Calculated properties

[r2SCAN meta-GGA] triclinic F12 H12 K1 N3 Sn4 in P1, no. 1: G-modulus = 6 GPa, E = 14 GPa
[r2SCAN+U] monoclinic O2 V1 in C2/c, no. 15: G-modulus = 58 GPa, E = 147 GPa
[r2SCAN meta-GGA] tetragonal Al5 Mn4 Pb1 in P4/nmm, no. 129: G-modulus = 44 GPa, E = 107 GPa
[r2SCAN meta-GGA] orthorhombic As3 Co1 Fe2 Ta2 Ti1 in Imm2, no. 44: G-modulus = 106 GPa, E = 269 GPa
[r2SCAN meta-GGA] Nd5NSe4 in P-1: G-modulus = 45 GPa, E = 114 GPa
[r2SCAN+rVV10] cubic Rh1 Sb1 Zn1 in F-43m, no. 216: G-modulus = 24 GPa, E = 69 GPa
[r2SCAN meta-GGA] tetragonal W3 Zn1 Zr1 in P4/nmm, no. 129: G-modulus = 97 GPa, E = 249 GPa
[r2SCAN+rVV10] PbBiMn2AlO8 in Cm: G-modulus = 48 GPa, E = 122 GPa
[r2SCAN meta-GGA] tetragonal Al2 Ge1 Ti1 in I-4m2, no. 119: G-modulus = 84 GPa, E = 203 GPa
[r2SCAN+U+rVV10] orthorhombic Ca1 Cu1 Mg14 O16 in Pmmm, no. 47: G-modulus = 122 GPa, E = 295 GPa
[r2SCAN+rVV10] SbAs7O20 in P1: G-modulus = 51 GPa, E = 130 GPa
[r2SCAN meta-GGA] BiMg2AlMo6O24 in R3: G-modulus = 18 GPa, E = 44 GPa
[r2SCAN+rVV10] rhombohedral Cd1 In1 P1 Te1 in R3m, no. 160: G-modulus = 21 GPa, E = 57 GPa
[r2SCAN meta-GGA] monoclinic Cu1 Li1 Mg1 S4 Sn1 in Pc, no. 7: G-modulus = 21 GPa, E = 56 GPa
[r2SCAN meta-GGA] KIr2O4 in Pmmn: G-modulus = 32 GPa, E = 85 GPa
[r2SCAN meta-GGA] hexagonal Mg1 Ni1 Si1 in P6₃mc, no. 186: G-modulus = 56 GPa, E = 142 GPa
[r2SCAN meta-GGA] Pt2Ag3 in R-3m: G-modulus = 53 GPa, E = 143 GPa
[r2SCAN meta-GGA] LaTi3NbN5 in Cmc21: G-modulus = 112 GPa, E = 280 GPa
[r2SCAN meta-GGA] Zn3BeAl8O16 in P-4m2: G-modulus = 116 GPa, E = 296 GPa
[r2SCAN meta-GGA] orthorhombic In1 Ni2 Sm2 in Cmmm, no. 65: G-modulus = 34 GPa, E = 90 GPa
[r2SCAN meta-GGA] triclinic Ag1 O4 W1 in P-1, no. 2: G-modulus = 40 GPa, E = 104 GPa
[r2SCAN meta-GGA] tetragonal Hf1 S1 Zr2 in P4₂/n, no. 86: G-modulus = 58 GPa, E = 151 GPa
[DFT (PBEsol)] 2H-CuAlO₂ in P6₃/mmc, no. 194: G-modulus = 83 GPa, E = 217 GPa
[r2SCAN meta-GGA] orthorhombic Bi1 Cs2 Cu1 in Cmcm, no. 63: G-modulus = 4 GPa, E = 12 GPa
[r2SCAN meta-GGA] tetragonal Ba10 N30 Ta8 Th5 W2 in I4/m, no. 87: G-modulus = 69 GPa, E = 176 GPa
[r2SCAN meta-GGA] tetragonal Co24 Lu1 Mn23 in I4/mmm, no. 139: G-modulus = 108 GPa, E = 273 GPa
[r2SCAN meta-GGA] triclinic O28 Re1 S4 Sb5 in P-1, no. 2: G-modulus = 38 GPa, E = 82 GPa
[r2SCAN+U] monoclinic F4 Mn1 Ni1 in P2₁/c, no. 14: G-modulus = 48 GPa, E = 126 GPa
[r2SCAN meta-GGA] orthorhombic Mg1 Se5 Zn4 in Imm2, no. 44: G-modulus = 27 GPa, E = 71 GPa
[r2SCAN+rVV10] orthorhombic Mg2 P6 Se9 Zn16 in C222, no. 21: G-modulus = 35 GPa, E = 90 GPa
[r2SCAN meta-GGA] rhombohedral Al2 Sb2 Se3 Yb4 in R-3m, no. 166: G-modulus = 36 GPa, E = 88 GPa
[r2SCAN meta-GGA] AlCrO3 in R3c: G-modulus = 141 GPa, E = 354 GPa